Simulation summary

dangling O bond (O bonded to only one Al) near the amorphous Al2O3/single-layer MoS2 interface, within non-crystalline Al2O3, 0.3 Å from interface no. 2 by HSE06+D3(BJ) (remark: one site in one model; a metastable level; a nearby site is lower; a lower state of another sort isn't counted; includes a wider rearrangement of the stack; the carrier is trapped on other atoms nearby; not converged with the cell's size; this method missed its lab check; includes rebonding) → vertical level above valence band of monolayer MoS2 (charge 0 to -1) 2.20 eV, relaxation energy after the vertical transition (charge 0 to -1) 0.86 eV, mass-weighted displacement ΔQ between the charge states (0/-1) 12.0 amu^½ Å